DFT results

compound; space group; case; functional; remark; result
beta-ZrNBr; -; nitrogen-on-bromine antisite; r2SCAN+rVV10 with HSE06 band edges; -; "trap level Et − Ev (2+/+) 0.54 eV; trap depth Ec − Et (2+/+) 1.82 eV"
Ba₈As₄Br₃Cl; R-3m, #166; neutral chlorine monovacancy, Cl-rich regime; r2SCAN+rVV10; -; "formation energy before geometry optimization 4.88 eV; net magnetic moment change Δμ 1 μ_B"
β-Si₃N₄; -; hydrogen hopping between interstitial positions, charge state +1; r2SCAN; -; "migration barrier Em in the [0 0 1] direction 1.22 eV; Em (3D, upper bound) 1.82 eV"
Cs₆K₃AlSb₄(10-11) slab; P6₃/mmc, #194; terminated by a half-occupied layer of K, with a half-occupied layer of Sb, a half-occupied layer of K and Cs beneath, from the bulk band edges; r2SCAN+rVV10; -; ionization potential 2.48 eV
inverse trirutile V₂WO₆(001) slab; -; VO₂-terminated, with WO₂ beneath; r2SCAN+U; -; "outward relaxation of surface O atoms relative to the slab center -0.03 Å; outward relaxation of surface V atoms relative to the slab center -0.23 Å"
KPb₂(CO₃)₂F; P6₃/mmc, #194; -; r2SCAN+rVV10; -; "vertical distance between the top and bottom atoms of a layer 4.60 Å; layer strain upon isolation from the bulk -0.9 %; bulk interlayer spacing 6.88 Å; shortest distance between atoms in adjacent layers 2.91 Å"
monoclinic HfO₂; P2₁/c, #14; nitrogen–tantalum complex (N_O–Ta_Hf); HSE06; shallow levels aren't counted; minimum stable defect charge q -2 e
Ti₆Co₁₆Si₇(111) slab; Fm-3m, #225; Co-terminated, with 3 Co, 3 Ti, 3 Co and Co beneath; r2SCAN; -; E_vac − EF 4.09 eV